Mg2HgZnS4 (P3m1), neutral S vacancy (next to 1 Hg and 3 Zn), 32-atom cell, from the pure elements | r2SCAN meta-GGA | defect formation energy 2.33 eV
Pd-Au-Al compound PdAu4Al (Amm2), (010)-oriented surface, film thickness 6.0 Å | r2SCAN meta-GGA (remark: doubtful: it includes the strain energy of another functional's geometry) | surface energy 1.16 J/m²
La6AgAu3 (Amm2) | r2SCAN meta-GGA | volume 29.0 Å³ per atom
hcp Mg, neutral interstitial H atom (H_i), 36-atom simulation cell, with respect to the elemental phases | PET-OMat-S (machine-learned potential) | defect formation energy 0.19 eV
manganese cobalt silicide (Mn3CoSi4) (R3), Co-site Fe (FeCo), 1 out of 4 | r2SCAN meta-GGA | lattice constant a 6.399 Å | lattice constant c 7.795 Å | mean distance from the doped site to its 13 nearest neighbours 2.592 Å | change in volume per atom 0.182 %
radium rhodium fluoride (RaRhF6) (R-3m), (11-20)-oriented surface, film thickness 3.8 Å | DFT (PBEsol) | net moment 0.12 μB per atom
La2SeF2Cl2 (R-3m), freestanding sheet, 1 layer thick | DFT-LDA | hole mass (harmonic mean over directions) 0.586 m_e
thallium palladium selenide (Tl2Pd3Se4) (Fmmm) | DFT (PBEsol) | volume 23.0 Å³ per atom
Mo2V2S5Te3 (P3m1), Bi substituting for Te (site 1 of 3), 1 in 9 | r²SCAN+rVV10 | density of states within about 0.4 eV of the Fermi level 0.340 states/eV per atom | spin polarisation near the Fermi level -7.41 % | net spin moment of the cell 5.986 μB | largest spin moment on one atom 1.128 μB
Ba3AsPS8 (P3m1) | r2SCAN meta-GGA | mean electron mass 0.43 electron masses
Mg2SiO4 (P-3m1), Si-site Ga (GaSi), 1 out of 6 | HISS | calculated widest gap near the Fermi level 6.151 eV | calculated gap between filled and empty levels 1.002 eV | net spin moment of the cell 1 μB | largest spin moment on one atom 0.309 μB [observed: undoped Mg2SiO4 (forsterite, Pnma): band gap 8.4 eV (single crystal)]
Ti4V2C3N3 (P3m1), neutral C-on-N antisite (site 2 of 3), 48-atom cell | HSEsol (remark: doubtful: the cells may differ in a second way, such as a distortion that only some of them made, so their differences needn't come from the stated change) | density of states within about 0.4 eV of the Fermi level 0.315 states/eV per atom
MgSiO3 post-perovskite (Cmcm), Si-site Cr (CrSi), Cr doping level: 8.33% | r²SCAN-L | net spin moment of the cell 2 μB | largest spin moment on one atom 1.956 μB
L12 TiPd3 (Pm-3m), Sb substituting for Ti, 1 in 8 | r2SCAN meta-GGA | lattice constant a 3.914 Å | mean distance from the doped site to its 12 nearest neighbours 2.824 Å | change in volume per atom 1.248 %
zirconium titanium oxide (ZrTiO4) (Pmc21) | HSE06 hybrid DFT | median energy of the optical transitions 8.916 eV
V-Cr-Fe compound V4CrFe3 (P4/mmm), neutral Fe monovacancy (v_Fe) (8-fold site), 32 atoms/cell | DFT-LDA (remark: doubtful) | net spin moment of the cell 0.974 μB